Computed values

r2SCAN run on NiTa on amorphous Al2O3 (remark: a learned potential made the glass) finished: work function of the parted electrode = 4.131 eV, unrelaxed work of separation = 2.330 J/m²
r2SCAN run on a-ZrO2/largely disordered Cu3Tl interface, interfacial oxygen 2 nm⁻² (remark: a learned potential made the glass) finished: work function of the parted electrode = 4.466 eV, unrelaxed work of separation = 1.577 J/m²
r2SCAN run on a-ZrO2/largely disordered PtZr interface, interfacial oxygen 2 nm⁻² (remark: a learned potential made the glass) finished: work function of the parted electrode = 3.664 eV, unrelaxed work of separation = 4.157 J/m²
r2SCAN run on a-Al2O3/crystalline Zr3TaN4 interface, interfacial oxygen 2 nm⁻² (remark: a learned potential made the glass) finished: work function of the parted electrode = 4.674 eV, unrelaxed work of separation = 3.370 J/m²
r2SCAN run on a-Al2O3/AlNi interface (remark: a learned potential made the glass) finished: work function of the parted electrode = 4.272 eV, unrelaxed work of separation = 1.439 J/m²
r2SCAN run on a-HfO2/largely disordered AuCa interface (remark: a learned potential made the glass) finished: work function of the parted electrode = 2.837 eV, unrelaxed work of separation = 2.564 J/m²
r2SCAN run on a-HfSiO4/Pt3Ru interface (remark: a learned potential made the glass) finished: work function of the parted electrode = 5.196 eV, unrelaxed work of separation = 0.776 J/m²
r2SCAN run on Zr3Hf on amorphous Al2O3 (remark: a learned potential made the glass) finished: work function of the parted electrode = 3.396 eV, unrelaxed work of separation = 3.562 J/m²
r2SCAN run on a-HfO2/MoSi interface (remark: a learned potential made the glass) finished: work function of the parted electrode = 4.418 eV, unrelaxed work of separation = 1.597 J/m²
r2SCAN run on a-ZrO2/largely disordered Ir3Ba interface, interfacial oxygen 7 nm⁻² (remark: a learned potential made the glass) finished: work function of the parted electrode = 2.791 eV
r2SCAN run on crystalline Ag on amorphous Al2O3 (remark: a learned potential made the glass) finished: work function of the parted electrode = 4.498 eV, unrelaxed work of separation = 0.494 J/m²
r2SCAN run on a-ZrO2/largely disordered LaTa interface, interfacial oxygen 4.5 nm⁻² (remark: a learned potential made the glass) finished: work function of the parted electrode = 2.817 eV